First-principles data

Hg3TeS2 (Imm2), temperature: 300 by scattering in proportion to the density of states in r2SCAN with spin-orbit coupling -> Seebeck coefficient without doping at 300 K, with scattering in proportion to the density of states -157 μV/K
TiRuRhIn (R-3m), temperature: 300 by scattering in proportion to the density of states in r2SCAN with spin-orbit coupling -> Seebeck coefficient without doping at 300 K, with scattering in proportion to the density of states 29 μV/K
Li4CeSi2 (R-3m), temperature: 300 by scattering in proportion to the density of states in r2SCAN with spin-orbit coupling -> Seebeck coefficient without doping at 300 K, with scattering in proportion to the density of states 357 μV/K
TbH3 (Fm-3m) by scattering in proportion to the density of states in r2SCAN with spin-orbit coupling -> Seebeck coefficient without doping at 300 K, with scattering in proportion to the density of states 63 μV/K, Seebeck coefficient with 10²⁰ electrons per cm³ at 300 K, with scattering in proportion to the density of states 58 μV/K, Seebeck coefficient with 10²⁰ holes per cm³ at 300 K, with scattering in proportion to the density of states 67 μV/K
Bi2SeCl (R-3m), temperature: 300 by scattering in proportion to the density of states in r2SCAN with spin-orbit coupling -> Seebeck coefficient without doping at 300 K, with scattering in proportion to the density of states -58 μV/K
zinc-blende HgSe (F-43m), temperature: 300 by scattering in proportion to the density of states in r2SCAN with spin-orbit coupling -> Seebeck coefficient without doping at 300 K, with scattering in proportion to the density of states -97 μV/K
CaAuAs (F-43m), temperature: 300 by scattering in proportion to the density of states in r2SCAN with spin-orbit coupling -> Seebeck coefficient without doping at 300 K, with scattering in proportion to the density of states 42 μV/K